Simulation summary

1. pseudomorphic W overlayer on Al(110), coverage of 1 monolayer: r2SCAN+rVV10 workfunction 4.65 eV, nearest-neighbour distance between first-layer atoms and substrate Al atoms 2.56 Å, layer-resolved Hirshfeld spin moment per atom of the top layer, absolute value 0.81 Bohr magnetons, d-band centre of the outermost atomic layer, referenced to the Fermi energy -0.04 eV
2. Au (gold) in Fm-3m, freestanding [111]-oriented nanowire, 1.31 nm in diameter,, 55 atoms per unit cell: PBEsol on rescaled r2SCAN geometries (remark: this method missed its lab check on elements' work functions) WF 5.19 eV
3. CuAl2 (copper dialuminide) in I4/mcm, free-standing (110) slab, 0.57 nm thick,, ordered fluorine adsorption at 4.9 atoms/nm² on the upper face of a slab of 5 atomic planes, each side ending in Al initially 1.35 Å from the Al plane beneath: PBEsol on rescaled r2SCAN geometries (remark: this method missed its lab check on elements' work functions) average work function of the top and bottom surfaces 4.39 eV
4. Nb (niobium metal) in Im-3m, freestanding [100]-oriented nanowire, 0.79 nm in diameter,, 9 atoms per unit cell: DFT (r2SCAN) (remark: this method missed its lab check on elements' work functions; magnetic here, unlike the bulk, perhaps spuriously) WF 3.78 eV